SSeW (space group P-3m1, trigonal), ultrathin sheet, 4-layer-thick film by DFT (LDA) => directionally averaged hole effective mass (harmonic mean) 0.713 m_0
CdCl6Ti (space group C2, monoclinic), ultrathin sheet, 2-layer-thick film by HSEsol => electron affinity (EA) 5.47 eV
BaClPZr, ultrathin sheet by DFT (PBEsol) => length of lattice vector a 4.107 Å, average nearest-neighbor distance 2.745 Å, thickness d from the bottommost to the topmost atom 4.913 Å, average distance d_avg from Zr to the 3 nearest atoms 2.529 Å
PbF4 (space group I4/mmm), sheet, 2 layers by r²SCAN+rVV10 => electron affinity (EA) 8.22 eV
calcium diantimonide (CaSb2) (space group P2_1/m, monoclinic), substitutional Ge on the Sb site (GeSb) (6-fold site), substitution level 1/16 by DFT (PBEsol) => substitution energy 0.33 eV
(100)-oriented As2CaNi2 surface (space group I4/mmm, tetragonal), slab thickness = 8.2 Å by DFT (LDA) => density of electronic states g(E) within roughly 0.2 eV on either side of the Fermi level 0.505 states/eV per atom
YFeNiPt3 (space group P-6m2) by SevenNet-0 (machine-learned potential) (remark: doubtful: the cell and its end members may not have kept one structure) => ΔE_mix vs. P-6m2 YFeNi4 and P-6m2 YFePt4 -43.45 meV atom⁻¹
(010)-oriented BaCsI3 surface (space group Pnma, orthorhombic), slab thickness = 5.2 Å by DFT (r2SCAN) => E_surf 0.14 J/m²
CdMgSe2 (space group P3m1, trigonal), neutral Mg vacancy (VMg), relative to the pure elements, supercell of 36 atoms by DFT (r2SCAN) => energy of formation 5.56 eV
TiW (space group P21/m), (001) surface, 10.3 Å film by DFT (r2SCAN) => density of electronic states g(E) within roughly 0.2 eV on either side of the Fermi level 1.300 states/eV per atom
In3Ga2N5 (space group Cm), Pb substituting for In (site 1 of 3), 1 in 9 by DFT (PBEsol) => substitution energy 1.95 eV
tungsten mononitride (WN) (space group P6_3mc, hexagonal), neutral N vacancy (VN), simulation box of 36 atoms by DFT (PBEsol) => average outward displacement of the defect's nearest neighbors -0.114 Å, largest displacement magnitude among host-lattice atoms 0.194 Å
GaInPSb (space group R3m, rhombohedral) by DFT (LDA) => density of electronic states g(E) within roughly 0.4 eV on either side of the Fermi level 0.168 states/eV per atom
(11-20)-oriented LiNbO3-type magnesium metasilicate surface, slab thickness = 7.3 Å by r²SCAN+rVV10 (remark: doubtful: it includes the strain energy of another functional's geometry) => E_surf 1.51 J/m²
Bi2Pd (space group I4/mmm, tetragonal), (001) biaxial strain, ε_∥ = -1.2% by rev-vdW-DF2 => density of electronic states g(E) within roughly 0.4 eV on either side of the Fermi level 0.390 states/eV per atom
MoSSe (space group P3m1, trigonal) by PET-OMat-S+D3(BJ) (machine-learned potential) => mean atomic volume 18.5 A^3/atom
copper gallium disulfide (CuGaS2) (space group P3m1, trigonal) by DFT (PBEsol) (remark: doubtful) => average nearest-neighbor distance 2.231 Å, shortest interatomic distance d_min 2.199 Å
GeSi3 (space group R3m, rhombohedral) by BLYP => calculated smallest direct gap 1.114 eV
Hf3SnZr4S16 (space group C2/m) by PBE+D3(BJ) => enthalpy of formation -1.51 eV atom⁻¹
V6Bi3Sb (space group R3m) by PET-MAD-S 1.6 (machine-learned potential) => mean atomic volume 18.8 A^3/atom
Cd2Al3CrS8 (space group R-3m), neutral N interstitial, 28-atom cell by DFT (r2SCAN) => largest displacement magnitude among host-lattice atoms 0.608 Å
Ge2SbAuTe5 (space group P3m1), (11-20) surface, 4.2 Å film by DFT (LDA) => VBM depth below vacuum 4.54 eV
LaO8Ta2Y (space group P2, monoclinic), neutral La self-interstitial (La_i), relative to the pure elements, supercell of 24 atoms by DFT (PBE) => energy of formation 4.16 eV
S3SeZn4 (space group P3m1, trigonal), neutral S vacancy (VS) (site 2 of 3), relative to the pure elements, supercell of 32 atoms by DFT (LDA) => energy of formation 4.57 eV